Calculated properties

| Formula | Symmetry | Functional | Result |
|---|---|---|---|
| Y4SnPS2 | P2/m | DFT (r2SCAN) | minimum Y–S interatomic distance 2.82 Å; minimum Y–P interatomic distance 2.84 Å; minimum Y–Sn interatomic distance 2.94 Å |
| ScHfBi | I4/mmm | DFT (r2SCAN) | real dielectric function ε_1(633 nm) 1.0; Im(ε) at 633 nm 14 |
| Ca3CdS4 | P4/mmm | DFT (r2SCAN) | conduction-band effective mass parallel to the ab plane 0.37 mₑ; electron effective mass along the c axis 0.34 mₑ |
| VRh3Pt2 | Cmmm | DFT (r2SCAN) | perceptual lightness L* 89; CIE a* 1; CIE b* 1; chroma C* 2 |
| Ti5SbP2 | I4/mcm | DFT (r2SCAN) | average atomic basin volume of titanium from Bader analysis 11.7 Å^3; average atomic basin volume of antimony from Bader analysis 28.8 Å^3; average atomic basin volume of phosphorus from Bader analysis 19.4 Å^3 |
| Y2GaSn2 | C2/m | DFT (r2SCAN) | interband part of Im ε(ω) at a photon energy of 0.5 eV 46; interband part of Im ε(ω) at a photon energy of 0.75 eV 32; interband part of Im ε(ω) at a photon energy of 1 eV 30; interband part of Im ε(ω) at a photon energy of 1.25 eV 25; interband part of Im ε(ω) at a photon energy of 1.5 eV 21; interband part of Im ε(ω) at a photon energy of 2 eV 20 |
| C4H12N2O13Si6 | C2/c | r²SCAN+rVV10 | heat of formation -1.6 eV/atom |
| Sc2PtCu2 | Immm | DFT (r2SCAN) | plasma energy 4.33 eV; root-mean-square Fermi velocity 4.73 ×10⁵ m/s; ρ_0λ product 13.5 ×10⁻¹⁶ Ω m²; smallest principal plasma frequency 3.78 eV; plasma frequency along the direction where it is highest 4.95 eV; resistivity × MFP along the best axis 10.2 ×10⁻¹⁶ Ω m² |
| V4C2SbAs | P-6m2 | DFT (r2SCAN) | EFG V_zz (As) -9.84 ×10²¹ V/m²; As quadrupolar asymmetry parameter η_Q 0.00; magnitude of C_Q(As) 74.0 MHz; highest-frequency As NQR line 37.0 MHz |
| Sc8Si3Te4S | R-3m | DFT (r2SCAN) | average atomic basin volume of scandium from Bader analysis 11.8 Å^3; average atomic basin volume of silicon from Bader analysis 31.4 Å^3; average atomic basin volume of tellurium from Bader analysis 36.6 Å^3; average atomic basin volume of sulfur from Bader analysis 27.7 Å^3 |
| RbRh2BiSb | I4mm | r²SCAN+rVV10 | 4p orbital population per Rb atom (occupied states) 6.0; DOS-weighted average of E − E_F over occupied Rb 4p states -12.76 eV; 4d orbital population per Rh atom (occupied states) 8.4; DOS-weighted average of E − E_F over occupied Rh 4d states -2.88 eV; 6s orbital population per Bi atom (occupied states) 1.7; DOS-weighted average of E − E_F over occupied Bi 6s states -11.60 eV |
| V2Br3Cl | C2/m | r²SCAN+U+rVV10 | intralayer electron effective mass 1.9 mₑ; n-type DOS effective mass 8.0 mₑ; effective density of states in the conduction band at 300 K 5.7e+20 per cm³; CB1–CB2 separation within the CBM spin channel 0.02 eV; valence-band hole effective mass 5.3 mₑ; in-plane hole mass 3.7 mₑ |
| Pd12GaSb3 | P4/mmm | DFT (r2SCAN) | 4d orbital population per Pd atom (occupied states) 9.4; DOS-weighted average of E − E_F over occupied Pd 4d states -3.13 eV; 4s orbital population per Ga atom (occupied states) 1.3; DOS-weighted average of E − E_F over occupied Ga 4s states -6.66 eV; 4p orbital population per Ga atom (occupied states) 1.9; DOS-weighted average of E − E_F over occupied Ga 4p states -4.13 eV |
| Fe2(SeO4)3 | P2_1/c | r²SCAN+U | average atomic basin volume of iron from Bader analysis 7.6 Å^3; average atomic basin volume of selenium from Bader analysis 8.1 Å^3; average atomic basin volume of oxygen from Bader analysis 15.7 Å^3 |
| CaRu2GaC | Cmcm | DFT (r2SCAN) | minimum Ru–C interatomic distance 1.83 Å; minimum Ru–Ga interatomic distance 2.52 Å; minimum Ca–C interatomic distance 2.75 Å |
| CsTl2CeCl6 | P2_1/c | r²SCAN+U | avg. Bader charge (Cs) 0.89 e; avg. Bader charge (Tl) 0.76 e; avg. Bader charge (Ce) 2.10 e; avg. Bader charge (Cl) -0.75 e |